DFT results

| Formula | Symmetry | Case | Theory | Remark | Result | lab value |
|---|---|---|---|---|---|---|
| L21 YPd<sub>2</sub>In | - | at the lattice parameters of YAu<sub>2</sub>In | LDA | - | density of states within about 0.2 eV of the Fermi level 0.520 states/eV per atom; mean Fermi velocity 6.671 10⁵ m/s | - |
| YAl<sub>2</sub> | Fd-3m | - | MS2 | - | density of states within about 0.2 eV of the Fermi level 0.526 states/eV per atom | - |
| hexagonal close-packed La | - | -2.25% (10-10) biaxial strain | WC | - | density of states within about 0.2 eV of the Fermi level 1.801 states/eV per atom | - |
| fluorite-type LaH2 | Fm-3m | +1% biaxial strain in the (001) plane | LDA | - | density of states within about 0.2 eV of the Fermi level 0.317 states/eV per atom; mean Fermi velocity 5.086 10⁵ m/s; energy relative to the unstrained cell 0.632 meV/atom; mean in-plane stress, positive in tension 0.761 GPa | - |
| HfTi<sub>2</sub>CN<sub>2</sub> | P-3m1 | - | PW91 | - | density of states within about 0.2 eV of the Fermi level 0.338 states/eV per atom | - |
| Rb<sub>3</sub>As | P6<sub>3</sub>/mmc | at the lattice parameters of K<sub>3</sub>As | PBEsol | doubtful | density of states within about 0.2 eV of the Fermi level 0.055 states/eV per atom | - |
| AlMo<sub>3</sub> | P4/mmm | - | PBEsol | doubtful | density of states within about 0.2 eV of the Fermi level 0.871 states/eV per atom; mean Fermi velocity 3.299 10⁵ m/s | - |
| NbTiCN | P3m1 | - | AM05 | - | density of states within about 0.2 eV of the Fermi level 0.452 states/eV per atom; mean Fermi velocity 3.281 10⁵ m/s | - |
| TiWMoAl | F-43m | - | r2SCAN | - | density of states within about 0.2 eV of the Fermi level 0.985 states/eV per atom; mean Fermi velocity 2.592 10⁵ m/s; shear modulus (Hill average) 47.63 GPa; Young's modulus (Hill average) 132.6 GPa; elastic constant C11 220.2 GPa; elastic constant C12 195.3 GPa | - |
| fluorite-type CoSi2 | Fm-3m | at 10 GPa | r2SCAN | - | density of states within about 0.2 eV of the Fermi level 0.306 states/eV per atom; mean Fermi velocity 8.112 10⁵ m/s; Drude plasma energy (mean over directions) 6.749 eV; resistivity times mean free path, ρλ (mean over directions) 9.070 10⁻¹⁶ Ω m² | CoSi2 (Fm-3m) at ambient pressure: plasma energy 5.8 eV (optical) |
| HfWMoC<sub>2</sub> | R3m | at the lattice parameters of TiWMoC<sub>2</sub> | PBEsol | - | density of states within about 0.2 eV of the Fermi level 0.618 states/eV per atom; Drude plasma energy (mean over directions) 4.711 eV; Drude plasma energy (in the basal plane) 4.319 eV; Drude plasma energy (along c) 5.411 eV; resistivity times mean free path, ρλ (mean over directions) 8.986 10⁻¹⁶ Ω m²; resistivity times mean free path, ρλ (in the basal plane) 10.18 10⁻¹⁶ Ω m² | - |
| Ti4V2CN | P-3m1 | - | PBEsol | - | density of states within about 0.2 eV of the Fermi level 1.137 states/eV per atom | - |